Simulation summary

DFT-r2SCAN predicts that Zn$_2$Ag$_3$ in No. 71 has a calculated E$_g$ of 0.00 eV.
r²SCAN+rVV10 predicts that Ba2AuTe2F2 in P-4m2 has an absorptive part of the interband relative permittivity at 0.5 eV of 1.6, an absorptive part of the interband relative permittivity at 0.75 eV of 0.34, an absorptive part of the interband relative permittivity at 1 eV of 0.01, an absorptive part of the interband relative permittivity at 1.25 eV of 0.20, an absorptive part of the interband relative permittivity at 1.5 eV of 0.85 and an absorptive part of the interband relative permittivity at 2 eV of 1.6.